Calculated properties

When gaseous CoCl2(SMe2) (name: dichloro(dimethyl sulfide)cobalt) is calculated with binary-encounter-Bethe (BEB) theory on G0W0 levels//ωB97X-D3(BJ) (remark: not checked against measurements), the electron-impact total ionization cross section (TICS) at 10 eV is 0.0187 Å², the electron-impact total ionization cross section (TICS) at 12 eV is 0.690 Å², the electron-impact total ionization cross section (TICS) at 15 eV is 2.88 Å², the electron-impact total ionization cross section (TICS) at 20 eV is 6.95 Å², the electron-impact total ionization cross section (TICS) at 30 eV is 12.9 Å² and the electron-impact total ionization cross section (TICS) at 50 eV is 18.0 Å². We ran DFT-HSE06 on interstitial hydrogen near the SiO₂/Si(001) heterointerface (1.2 Å into Si, measured from interface 1, 2 Si bonds (q = +1), 1 Si bonds (q = -1)) (remark: one site in one model; this method missed its lab check; includes rebonding) and found that its mass-weighted structural difference between the equilibrium geometries in charge states +1 and -1 is 5.3 amu^½ Å. When AlH₂(acac)* → AlH(acac)* + H* over the Co(0001) slab (acac: acetylacetonate) is calculated with RPBE//rev-vdW-DF2, the saddle-point energy with respect to the gaseous reactant is 0.20 eV. When Ptᵢ in anosovite-type tritantalum pentanitride is calculated with DD-RSH-CAM (remark: a lower state may be missing; a further charge may be stable; a charge may not be stable; this method missed its lab check), the max. stable charge state q is 4 e. When CH₃CH(CH₃)OH* → CH₃C(CH₃)OH* + H* on Mo(110) precovered with 10.7 O/nm² (1.12 nm² surface supercell) is calculated with rev-vdW-DF2 (remark: the layer has a lower arrangement that the search missed), the dTS(C-H), breaking bond is 1.54 angstrom, the abs(ν_imag) at the TS, rigid slab is 779 cm^-1, the q_ads(TS), net Bader charge is -0.23 e and the ZPE(TS) − ZPE(reactant state) is -0.18 eV. When a Si dangling bond (backed by one Ge, one O and one Si) with added Cl near the interface of HfO2/SiO2 on Si0.5Ge0.5(001) strained to Si (0.4 Å into the Si0.5Ge0.5 from interface 4, the lower (001) face of Si0.5Ge0.5 against SiO2) is calculated with DFT-HSE06 (remark: one site in one model; the site was built around H, so may be tight; a lower structure may be missing; not checked against measurements), the passivation energy ΔE_pass w.r.t. molecular Cl₂ at EF − E_VBM = Eg/2 in Si₀.₅Ge₀.₅ (< 0 if exothermic) is -3.05 eV and the energy of passivation by HCl with release of 1/2 H₂ (exothermic if negative), Fermi level at mid-gap of Si₀.₅Ge₀.₅ is -2.07 eV. When the splitting of Al(CH₃)₃* into Al(CH₃)₂* and CH₃* on the aluminum-terminated (110) face of Al₃Ti already carrying 17.9 adsorbed titanium atoms per square nanometer (1.4 nm² surface supercell) is calculated with optB88-vdW//rev-vdW-DF2 (remark: the same calculation in rev-vdW-DF2 missed its lab check on clean surfaces' barriers; the surface itself rearranges; the program warned about an electronic state; an adsorbed state may be short-lived; it may split as it lands; no saddle was found on the path), the barrier along the proposed path, relative to the adsorbed reactant is 0.10 eV. We ran DD-r2SCAN on Zr-site vanadium in monoclinic zirconium oxide (total magnetic moment 1 μB for q = 0 and 2 μB for q = -1) (remark: such values missed their lab check) and found that its energy released on relaxing charge state 0 from the equilibrium geometry of charge state -1 to its own is 1.13 eV, its Huang–Rhys factor in charge state 0, starting from the geometry of charge state -1 is 27, its ħΩ (charge 0, 0/-1 configuration coordinate) is 37 meV, its energy released on relaxing charge state -1 from the equilibrium geometry of charge state 0 to its own is 1.52 eV, its Huang–Rhys factor in charge state -1, starting from the geometry of charge state 0 is 39 and its ħΩ (charge -1, 0/-1 configuration coordinate) is 35 meV. When N on O's site in HfO2 (Pca21) (on the O site with 3 Hf neighbours at a mean 2.10 Å, net spin 0 μB at charge +3 and 1 μB at charge +2) is calculated with DFT-r2SCAN (remark: it has rearranged away from the named sites; the carrier changes its orbital on the way; one vibration describes it poorly; such barriers missed their lab check, and real ones can be far lower), the classical hole capture barrier at charge +2 from the configuration coordinate diagram is 0.49 eV. When the aqueous conversion of [Ce(C6H15NO3)(H2O)5]³⁺ (capped square antiprismatic, doublet, ligand bound by 3 alcohol OH and 1 amine N, protonated at coordinated alcohol O ×3) to [Ce(C6H15NO3)(H2O)6]³⁺ (bicapped square antiprismatic, doublet, ligand bound by 3 alcohol OH and 1 amine N, protonated at coordinated alcohol O ×3) (balanced by liquid water; ligand, in any protonation state: triethanolamine) is calculated with PBE0-D3(BJ)/SMD//B3LYP-D4 with no outer waters (remark: not checked against measurements), the standard Gibbs energy difference (products − reactants) at 25 °C is 20.2 kJ mol⁻¹. We ran DFT-r2SCAN on H_i near the Al₂O₃/InP(001) interface with In termination (6.1 Å into the InP from interface 2, the lower cation-terminated (001) face of InP against Al2O3, bonded to 1 P at charge +1, bonded to 1 In at charge -1, Fermi level at the VBM of InP, against H2 molecules) (remark: one site in one model; its depth differs with its charge; not checked against measurements) and found that its formation energy (q = -1) is 2.37 eV. When C on O's site next to C on O's site in α-Al2O3 (R-3c) (charge 0, C1 symmetry, local vibrational mode: the only one, mainly a stretch of C-C) is calculated with DFT-r2SCAN (remark: its lab check passed, but had no case like this), the harmonic isotopic shift Δν of the doubly labelled ¹³C₂ defect relative to the ¹²C₂ defect is -45.8 cm^-1. We ran LAK on r2SCAN geometries on an O atom (bonded to 2 In and 1 Ga; 2.71 Å from the defect) at interstitial H (charge +1; as a hydroxyl; nearest metals Zn at 2.3 Å, Ga at 2.6 Å, In at 2.6 Å, In at 2.7 Å and Ga at 2.9 Å) in In-Ga-Zn oxide (amorphous, 2:3:1 metal atomic ratio) (remark: such values missed their lab check; a learned potential made the glass) and found that its C_Q (e²qQ/h) of ¹⁷O is 4.53 MHz. We ran DFT-PBEsol on a perovskite SrZrO₃ supercell of 8 formula units with 2 Zr replaced by Ta and 1 Sr removed (minimum-energy configuration among those sampled, fully optimized, P1 symmetry, a ≤ b ≤ c in pseudocubic notation, monodomain, clamped-cell response at 0 K) (remark: not checked against measurements; the cell is polar, so this may be a frozen ferroelectric's response) and found that its b-axis relative permittivity between −1 and +1 MV/cm is 47.0, its b-axis induced polarization at E = 1 MV/cm (stiffer bias polarity) is 4.05 μC cm⁻², its stored energy density ∫E dP from 0 to 1 MV/cm along b, on the stiffer side of the P–E curve is 2.00 J/cm³, its induced dipole moment per unit volume at 1 MV/cm along the dielectrically softer sense of b is 4.09 μC cm⁻² and its energy-storage density W at E = 1 MV/cm (E ∥ b, softer polarity) is 2.04 J/cm³. We ran rev-vdW-DF2 on atomic C adsorbed on Si-terminated NiSi2(111) precovered with 15.6 Si per nm² (1.15 nm² cell) (remark: the surface itself rearranges; an adsorbed state may be short-lived) and found that its q_Bader(ads) is -2.39 e, its ΔΦ (after minus before adsorption) is -0.05 eV and its highest adsorbate normal-mode frequency (harmonic approximation) is 856 cm^-1. When a C atom (in C5H13InNO; bonded to 3 H and N; one of 2 alike) of the adsorbed product of the step O-InMe(dmp)* + H2O → O-In(OH)(dmp)* + CH4 (earlier: InMe2(dmp) binds at O-H and loses Me as CH4; dmp = 3-dimethylaminopropyl) on hydroxylated (0001) surface of wurtzite ZnO with 5.6 bridging OH groups per nm² (adsorbed at an areal density of 0.92/nm²) is calculated with HSE06 ΔSCF on r2SCAN+rVV10 geometries (remark: not checked against measurements; the slab has an unscreened polarization field; the product may have lower forms), the core-level C 1s binding-energy shift (relative to C bonded to 3 H and N in gaseous InMe2(dmp)) is -2.32 eV. When the Si→Mo substitution at the coincident-site-lattice interface of C54 TiSi₂(001) and cubic 3C-SiC(111) (Si-terminated) (1 solute atom/0.59 nm², supercell matching 3:7 surface cells, rotation θ = 10.7°, ε(SiC) = 1.6%, 1%, with a < b < c) is calculated with RPBE (remark: not checked against measurements; an idealized interface, with no sites tried inside the SiC), the segregation energy at the most stable site, relative to a substitutional site in bulk TiSi₂ (negative = favorable segregation) is -2.63 eV. We ran RPBE//rev-vdW-DF2 on the step in which adsorbed CHCHCCHCHCHO and adsorbed O react to give adsorbed CHCHCCHCHCO and adsorbed OH on Rh(100) (remark: not checked against measurements) and found that its reaction energy at infinite separation of the adsorbed species is -0.65 eV. We ran ωB97X-D3(BJ) on the transition state of the gas-phase protolysis PtF6 + HBr → PtBrF5 + HF (triplet path, step 2 of 2) and found that its imag. freq. (abs. value) is 124 cm^-1, its Σq_Hirshfeld (atoms of reactant 1) is -0.27 e and its summed atomic spin populations Σρ_spin of the reactant 1 fragment is 1.05. We ran transition-state theory with Eckart tunneling on r2SCAN-D4//ωB97X-D3(BJ) on the abstraction In(CH₃)₃(g) + NH₂(g) → In(CH₂)(CH₃)₂(g) + NH₃(g) and found that its log10 k at 100 °C (high-pressure limit, k in cm³ molecule⁻¹ s⁻¹) is -14.1, its log10 k at 200 °C (high-pressure limit, k in cm³ molecule⁻¹ s⁻¹) is -14.0, its log10 k at 300 °C (high-pressure limit, k in cm³ molecule⁻¹ s⁻¹) is -13.9 and its log10 k at 400 °C (high-pressure limit, k in cm³ molecule⁻¹ s⁻¹) is -13.8. We ran DFT-r2SCAN on Fᵢ in Zn₂SnO₄ (dizinc stannate) (P4₁22, No. 91) (remark: the guest may have taken a host atom's site) and found that its Bader charge on F for defect charge state q = +2 is -0.79 e and its Bader charge on F for defect charge state q = +1 is -0.79 e. We ran HSE06 + one-dimensional multiphonon theory on Sb_N in AlN (aluminium nitride) (spin-polarized, total moment 0 μB at charge state +4 and 1 μB at charge state +3, not the lowest-energy structure but a metastable one at charge state +3) (remark: one charge is never the lowest (negative U); the spin is unsure; a lower electronic state was found; an unsure charge correction; the repulsion is overstated; depends on where the coupling is taken; such values missed their lab check badly, and real capture can be far faster) and found that its direct non-radiative multiphonon capture cross-section for holes at 300 K, defect initially in charge state +3 is 1e-22 cm², its direct non-radiative multiphonon capture cross-section for holes at 450 K, defect initially in charge state +3 is 1.5e-21 cm², its nonradiative hole capture coefficient at 300 K, direct multiphonon emission, for a centre initially in charge state +3 is 9.3e-16 cm³/s and its thermal activation energy of σp near 300 K, hole capture by the defect in charge state +3 is 0.19 eV. When the aqueous equilibrium [SiO(OH)3]⁻ + C9H7NO ⇌ [Si(C9H6NO)(OH)4]⁻ (ligand, in any protonation state: 8-hydroxyquinolinate) is calculated with ωB97M-V/SMD//B3LYP-D4 with 12 explicit outer waters plus a DLPNO-CCSD(T) correction found without them (remark: not checked against measurements, and ωB97M-V/SMD's mean absolute error on binding constants is 2.5 log units), the decadic logarithm of Keq at 25 °C is -1.9. We ran r2SCAN+rVV10 on the etch step *GaF2 + HCl(g) → *GaF2-Cl + H (on 1 O) (HCl splitting its H-Cl bond) on fluorinated β-Ga2O3(010), with 2.9 terminal F and 8.7 bridging F per nm² (at a site with one Ga that starts bonded to F at 1.75, F at 1.99, O at 1.87, O at 1.87 and O at 2.05 Å, 1.37 nm² cell) (remark: not checked against measurements; the surface is metastable, as it has a lower form) and found that its forward barrier from the adsorbed state is 0.48 eV, its saddle-point energy relative to the separated-reactant asymptote is -0.27 eV and its ΔE‡_rev is 0.48 eV.